| Crystal | Space group | Functional | V/N [Å³/atom] |
|---|---|---|---|
| GaAlIn₂NAs₃ | Cm | SevenNet-0+D3(BJ) (machine-learned potential) | 21.7 |